| formula | space group | system | functional | remark | result |
|---|---|---|---|---|---|
| (2×1)-reconstructed Si<sub>0.5</sub>Ge<sub>0.5</sub>(100) with each dimer atom capped by one H | - | reaction Ge-H* + GeH4 → Ge-GeH3* + H2, A = 1.22 nm², P = 10 Pa | transition-state theory on ωB97M-V//r2SCAN+rVV10 | r2SCAN+rVV10 missed its lab check on sticking probabilities; one random arrangement of the alloy | log10(r<sub>net</sub> / s⁻¹) per site at 150 °C, competing reactions neglected -23.6; log10(r<sub>net</sub> / s⁻¹) per site at 250 °C, competing reactions neglected -18.6; log10(r<sub>net</sub> / s⁻¹) per site at 350 °C, competing reactions neglected -15.2; log10(r<sub>net</sub> / s⁻¹) per site at 450 °C, competing reactions neglected -12.7 |
| wurtzite-structure GaN with 8.33% of its cation sites occupied by Sc | - | (0001) thin film under +2% biaxial strain, one quasirandom Ga<sub>44</sub>Sc<sub>4</sub>N<sub>48</sub> supercell, monodomain state | r2SCAN meta-GGA | not checked against measurements | second-order elastic constant C11 306 GPa; second-order elastic constant C12 107 GPa; second-order elastic constant C13 96 GPa; second-order elastic constant C33 310 GPa; second-order elastic constant C44 95 GPa |
| substrate-free Hf<sub>0.5</sub>Zr<sub>0.5</sub>O<sub>2</sub> film 3 cation layers thick, cut parallel to the (110) plane of the non-polar Pbcn crystal | - | bare slab with cations ordered in alternating Hf and Zr planes, Miller indices for a 5.0 × 5.7 × 5.2 Å cell | r2SCAN+rVV10 | not checked against measurements; the k-mesh can miss a band edge | bulk-referenced electron affinity (average of the two surfaces) 1.75 eV |
| BHF* → BH* + F* on Rh(211) | - | - | RPBE//rev-vdW-DF2 | not checked against measurements | reaction energy at infinite separation of the adsorbed species -0.20 eV |
| amorphous In-Ga oxide (In:Ga = 1:1) | - | O atom (bonded to 1 In and 2 Ga; 3.32 Å from the defect) at an O vacancy (charge +2; the missing O was bonded to 3 In; nearest metals In at 1.9 Å, In at 2.3 Å, In at 2.4 Å, In at 3.1 Å and Ga at 3.2 Å) | LAK on r2SCAN geometries | such values missed their lab check; a learned potential made the glass | ¹⁷O quadrupole coupling constant (C_Q) 4.18 MHz |
| orthorhombic Cu-Bi compound CuBi | No. 51 | r2SCAN cell and atomic positions, with c > a > b | PBEsol + Boltzmann transport with a constant mean free path | the same calculation in r2SCAN missed its lab check; without dispersion, so weakly bound layers or chains may lie too far apart; so anisotropic that a polycrystal's value can lie far from the mean | ordinary Hall effect (OHE) coefficient in a weak a-axis magnetic field at 295 K (negative for electrons) 2.57 ×10⁻¹⁰ m³/C; weak-field ordinary Hall coefficient at 295 K with the magnetic field along the b axis -5.21 ×10⁻¹⁰ m³/C; ordinary Hall coefficient R<sub>0</sub> in the low-field limit (T = 295 K, H ∥ c, negative for electrons) 0.733 ×10⁻¹⁰ m³/C; direction-averaged ordinary low-field Hall coefficient R<sub>H</sub> at 295 K (negative for electrons) -0.636 ×10⁻¹⁰ m³/C |
| complexation reaction [SnF(H<sub>2</sub>O)<sub>3</sub>]⁺ + F⁻ → [SnF<sub>2</sub>(H<sub>2</sub>O)] + 2 H<sub>2</sub>O in water | - | - | LC-ωPBE-D3(BJ)/SMD//B3LYP-D4 with no outer waters | the same calculation in ωB97M-V/SMD missed its lab check; the method's mean absolute error on like measurements is 8.8 log units | log10 of the complex formation constant at 25 °C 19.9 |
| zinc blende Al0.75Sc0.25N with Zn on 18.8% of the cation sites and compensating vacancies on 6.25% of the N sites | - | stress-free, one quasi-random Al27Sc12Zn9N45 cell | r2SCAN meta-GGA | not checked against measurements | relative energy with respect to the wurtzite phase 95.8 meV per formula unit |
| gas-phase dissociation MoCl5(OMe2) → MoCl4(OMe2) + Cl | - | - | ωB97M-V//ωB97X-D3(BJ) | not checked against measurements | 0 K bond dissociation energy 1.58 eV |
| pristine Ru(0001) | - | (cyclopentadienyl)trimethoxohafnium adsorbed on a full inhibitor layer of bis(dimethylamino)dimethylsilane (bound by SiMe2(NMe2)2 → SiC6H17N2* + ½ H2; 1.9 per nm²), surface cell area 1.57 nm² | r2SCAN+rVV10 | not checked against measurements | molecular ΔE<sub>ads</sub> (negative for binding) -0.78 eV |
| Si<sub>36</sub>N<sub>22</sub>C<sub>28</sub>H<sub>54</sub> model of a-SiCN:H at 39 at% H | - | reaction Si-H + H2 → Si-H + H2 of one molecule with one Si-H bond, minimum encountered when sampling such bonds | r2SCAN+rVV10 | this method missed its lab check on reaction energies; the glass is a bond-switching model; an exchange, so it measures only a rearrangement of the glass | energy of reaction (referenced to the free gas and pristine glass, with the byproduct desorbed to the gas phase, negative when favorable) -0.41 eV |
| gas-phase reaction GeEt4 + HF → GeEt3F + C2H6 | - | - | PBE0-D3(BJ) | not checked against measurements; the barrier from the reactants' complex may be much higher | ΔH‡ (298 K), one step, relative to separated reactants 136.3 kJ/mol; ΔS‡ (298 K, 1 bar), one step, relative to separated reactants -136 J/(mol K) |